DFT results

Crystal & Space group & Case & Functional & Mean nearest-neighbour distance [angstrom] & z$_{max}$ − z$_{min}$ of the slab's atomic positions [angstrom] & Smallest interatomic separation [angstrom] \\
\hline
(10-10) rhombohedral CuRu surface & R-3m, no. 166 & 4.5 Å slab & GGA-PBEsol & 2.467 & 3.951 & 2.415 \\
(101) tetragonal SrBaCl$_{4}$ surface & P4/mmm, no. 123 & 8.2 Å slab & GGA-PBEsol & 3.012 & 6.276 & 2.967 \\